Computed values

Task: estimate the BEEF-vdW result for tetragonal Sr2Ca2Sb2Se (I4/mmm, #139) (on the lattice of Sr2Ca2Sb2S).
Answer: electron effective mass 0.28 mₑ

Q: What does DFT-PBEsol give for rhombohedral MgPb4S5 (R-3m, #166) (-1.5% uniaxial strain along [11-20])?
A: The strain energy per atom is 1.127 meV atom⁻¹ and the uniaxial stress (tension positive) is -0.964 GPa.

Q: What does DFT-r2SCAN give for monoclinic Sc4Ta3NbO16 (C2, #5) (remark: doubtful)?
A: The direction-averaged hole mass m_h (harmonic mean) is 2.554 mₑ.

Task: estimate the SevenNet-0 (machine-learned potential) result for rhombohedral SrB2PtO6 (R-3, #148) (-2.4% biaxial strain in the (0001) plane).
Answer: strain energy per atom 8.714 meV atom⁻¹ and avg. in-plane stress (+ = tension) -4.889 GPa

Q: What does PET-OMat-S (machine-learned potential) give for orthorhombic CBTS (BaCu2SnS4) (I222, #23) (at 1 GPa)?
A: The cell volume per atom is 24.1 Å3/atom.

Q: What does DFT-HSE06 give for Y4Zn2Al (R-3m)?
A: The wavenumber of the lowest-lying optical phonon at the Brillouin zone centre (negative if imaginary) is 84.56 cm^-1.

Task: estimate the PET-MAD-S 1.6 (machine-learned potential) result for tetragonal Pt5LiAg2 (I4/mmm, #139) (+3% biaxial strain in the (001) plane).
Answer: strain energy per atom 12.85 meV atom⁻¹ and avg. in-plane stress (+ = tension) 4.078 GPa

Task: estimate the r²SCAN+D3(BJ) result for 1T-niobium ditelluride.
Answer: electronic density of states near the Fermi level (within about 0.2 eV) 0.616 states/eV per atom and Fermi velocity averaged over the Fermi surface 4.638 10⁵ m/s